Simulation summary

## substitutional N at the O site with added H near the interface between amorphous Al2O3 and bixbyite In2O3(001), distance to interface 1: 2.5 Å, bixbyite In2O3 side
DFT-r2SCAN results
remark: one site in one model; the passivant doesn't stay bonded at the defect; includes a wider rearrangement of the stack; an unsure charge correction; its depth differs with its charge; the same calculation in HSE06 missed its lab check
+5/0 transition level above the VBM of bixbyite In2O3: 0.84 eV